Task: estimate the r2SCAN+U fit to orders result for tetragonal titanium difluoride (space group P4₂/mnm, No. 136) (transition: Curie).
Answer: Curie-Weiss temperature by the fit to orders 15 K